First-principles data

When an ordered alloy with V on 1 of 16 Ru sites in Ru (P63/mmc) (neutral Ru15V cell of symmetry P-6m2, in tension along [0001], other stresses relaxed) is calculated with DFT (r2SCAN), the transverse strain (along [2-1-10], at 1% tensile strain) is -0.2 %, the transverse strain (along [2-1-10], at 2.5% tensile strain) is -0.5 %, the transverse strain (along [2-1-10], at 5% tensile strain) is -1.0 %, the transverse strain (along [2-1-10], at 7.5% tensile strain) is -1.4 %, the transverse strain (along [2-1-10], at 8.8% tensile strain) is -1.6 % and the transverse strain (along [2-1-10], at 10% tensile strain) is -1.7 %.
When BeSe (F-43m) (under uniaxial tension along [100], all other stress components relaxed) is calculated with DFT (r2SCAN) (remark: past the first instability in r2SCAN), the transverse strain (perpendicular to the load and to [010], at 30% tensile strain) is -3.8 %, the transverse strain (perpendicular to the load and to [010], at 32.5% tensile strain) is -3.8 %, the transverse strain (perpendicular to the load and to [010], at 35% tensile strain) is -3.8 %, the transverse strain (perpendicular to the load and to [010], at 37.5% tensile strain) is -3.7 %, the transverse strain (perpendicular to the load and to [010], at 40% tensile strain) is -3.5 % and the transverse strain (perpendicular to the load and to [010], at 42.5% tensile strain) is -3.4 %.
We ran DFT (PBEsol) on Co (P63/mmc) (under a constant hydrostatic pressure of 8 GPa, in tension along [0001], other stresses relaxed, stress and strain counted from the hydrostatic state) (remark: past the first instability in PBEsol) and found that its transverse strain (along [2-1-10], at 12.5% tensile strain) is -2.0 %, its transverse strain (along [2-1-10], at 15% tensile strain) is -2.3 %, its transverse strain (along [2-1-10], at 17.5% tensile strain) is -2.6 %, its transverse strain (along [2-1-10], at 20% tensile strain) is -2.8 %, its transverse strain (along [2-1-10], at 22.5% tensile strain) is -3.1 % and its transverse strain (along [2-1-10], at 25% tensile strain) is -3.3 %.
We ran DFT (r2SCAN) on Re (P6_3/mmc) (under uniaxial tension along [2-1-10], all other stress components relaxed) (remark: in r2SCAN the structure is unstable, or nearly so, even before it's strained; the structure may change to another form before the highest stress) and found that its transverse strain (along [0001], at 8.1% tensile strain) is -2.5 %, its transverse strain (along [0001], at 8.8% tensile strain) is -2.9 %, its transverse strain (along [0001], at 10% tensile strain) is -3.2 %, its transverse strain (along [0001], at 12.5% tensile strain) is -3.9 %, its transverse strain (along [0001], at 14.2% tensile strain) is -4.4 % and its transverse strain (along [0001], at 15% tensile strain) is -4.6 %.
When SnO2 (P4_2/mnm) (rutile structure, uniaxial tensile stress along [100]) is calculated with DFT (r2SCAN), the transverse strain (perpendicular to the load and to [010], at 1% tensile strain) is -0.1 %, the transverse strain (perpendicular to the load and to [010], at 2.5% tensile strain) is -0.3 %, the transverse strain (perpendicular to the load and to [010], at 5% tensile strain) is -0.7 %, the transverse strain (perpendicular to the load and to [010], at 7.5% tensile strain) is -1.1 %, the transverse strain (perpendicular to the load and to [010], at 10% tensile strain) is -1.5 % and the transverse strain (perpendicular to the load and to [010], at 12.5% tensile strain) is -1.8 %.
When Ti2AlN (P6_3/mmc) (MAX phase, uniaxial tension along [10-10], all other stress components relaxed) is calculated with DFT (r2SCAN), the transverse strain (perpendicular to the load and to [-12-10], at 30% tensile strain) is -7.3 %.
We ran DFT (r2SCAN) on ZnSe (F-43m) (under uniaxial tension along [110], all other stress components relaxed) and found that its transverse strain (perpendicular to the load and to [001], at 30% tensile strain) is 1.2 %, its transverse strain (perpendicular to the load and to [001], at 32.5% tensile strain) is 0.9 % and its transverse strain (perpendicular to the load and to [001], at 35% tensile strain) is 0.4 %.
We ran DFT (r2SCAN) on ZrN (Fm-3m) (in tension along [210], other stresses relaxed) and found that its transverse strain (along [001], at 15% tensile strain) is -2.2 %, its transverse strain (along [001], at 17.5% tensile strain) is -2.5 % and its transverse strain (along [001], at 20% tensile strain) is -2.8 %.
We ran DFT (r2SCAN) on Ni2Al3 (P-3m1) (D5₁₃ structure, uniaxial tension along [2-1-10], all other stress components relaxed) and found that its transverse strain (along [01-10], at 1% tensile strain) is -0.3 %, its transverse strain (along [01-10], at 2.5% tensile strain) is -0.7 %, its transverse strain (along [01-10], at 5% tensile strain) is -1.2 %, its transverse strain (along [01-10], at 7.5% tensile strain) is -1.6 %, its transverse strain (along [01-10], at 10% tensile strain) is -2.0 % and its transverse strain (along [01-10], at 12.5% tensile strain) is -2.4 %.
When an ordered alloy with Ti substituting for 1 of 16 W atoms in W (Im-3m) (W15Ti cell in Pm-3m, no net charge, uniaxial-stress tension in [100], other stress components zero) is calculated with DFT (r2SCAN), the transverse strain (along [010], at 1% tensile strain) is -0.3 %, the transverse strain (along [010], at 2.5% tensile strain) is -0.7 %, the transverse strain (along [010], at 5% tensile strain) is -1.3 %, the transverse strain (along [010], at 7.5% tensile strain) is -2.0 %, the transverse strain (along [010], at 10% tensile strain) is -2.7 % and the transverse strain (along [010], at 12.5% tensile strain) is -3.4 %.
We ran DFT (r2SCAN) on VC (Fm-3m) (under uniaxial tension along [100], all other stress components relaxed) (remark: past the first instability in r2SCAN) and found that its transverse strain (perpendicular to the load and to [010], at 20% tensile strain) is -2.6 % and its transverse strain (perpendicular to the load and to [010], at 22.5% tensile strain) is -2.9 %.